SiO$_2$(100) (C2/m, No. 12) was studied in r2SCAN, where its E$_{vac}$ − E$_{VBM}$ equals 9.06 eV. When SiO2 (amorphous) is measured, the ionisation energy is 9.4 eV.
Nb$_2$FeOsSb$_2$ (P$\bar{4}$m2, No. 115) was studied in r2SCAN, where its total magnetic moment per atom equals 0.00 μ_B/atom.
Within r2SCAN+rVV10, Au$_2$Cd$_3$(01$\bar{1}$1) (P$\bar{3}$m1, No. 164) is found to have a work function φ of 4.17 eV.
K$_2$Ge$_2$Se$_3$ (C2/m, No. 12) was studied in HSE06, where its calculated minimum direct band gap equals 1.18 eV and its calculated band gap with SOC equals 0.84 eV.
Cr$_3$Al$_2$Ge$_4$ (Pmmn, No. 59) was studied in r2SCAN+DMFT at 600 K with a fixed double counting, where its relative change in resistivity for a tenfold reduction in the assumed scattering rate equals 4 %, its paramagnetic PF (DMFT, 600 K) equals 0.0 μW/(cm K²) and its paramagnetic DMFT electronic thermal conductivity at 600 K equals 5.0 W m-1 K-1.
Within r2SCAN+U, NiMnAl2O6 (R3) is found to have a bulk modulus B$_0$ of 236 GPa.
K$_9$Na$_3$HgBe$_5$F$_{24}$ (R3, No. 146) was studied in r2SCAN, where its mass density equals 3.07 g cm⁻³, its energy relative to competing phases equals 36 meV atom⁻¹ and its cohesive energy per atom equals 4.35 eV atom⁻¹.
Cu3Ag (P4/nmm) was studied in G0W0@r2SCAN, where its G0W0 quasiparticle lifetime of electrons 2 eV above the Fermi level equals 12.2 fs, its electron λ$_{inel}$ (2 eV, G₀W₀) equals 16.4 nm, its electron λ$_{inel}$ (5 eV, G₀W₀) equals 2.9 nm, its inelastic lifetime τ of 2 eV holes in the G0W0 approximation equals 22.5 fs and its hole IMFP at 2 eV (G0W0) equals 2.5 nm.